First-principles data

| Compound | Case | Theory | Quadrupole coupling eQVzz/h of ²⁷Al [MHz] | Net spin on the atom (in its Voronoi cell) [electrons] |
|---|---|---|---|---|
| corundum (Al₂O₃) | Cr_Al defect, charge -2, spin 5/2, about C3 symmetry, nucleus: Al with 6 O at 1.83 to 1.99 Å, 3.24 Å from the atom with the most spin, mean of 3 alike | PBEsol on HSE06 geometries | -7.07 | 0.004 |